Computed values

TlScSe2 (space group R-3m) / Boltzmann equation in r2SCAN+rVV10 / off-diagonal fraction κOD/κL at 300 K (BTE, r2SCAN): 5.67 % / lattice thermal conductivity anisotropy ratio κ_max/κ_min at 300 K (BTE, r2SCAN): 1.46 / lowest directional κL at 300 K (r2SCAN, phonon BTE): 1.34 W/(m·K) / ⟨Γ/ω⟩ (phonon BTE, r2SCAN, 300 K): 4.08 % / average lattice thermal conductivity at 300 K (r2SCAN+rVV10): 1.75 W/(m·K)